At the SCAN level, SnGeSb4Te8 in P2/m, No. 10 (remark: doubtful: it includes the strain energy of another functional's geometry) shows a ΔE_mix vs. R-3m GeSb2Te4 and R-3m SnSb2Te4 of -1.752 meV per atom.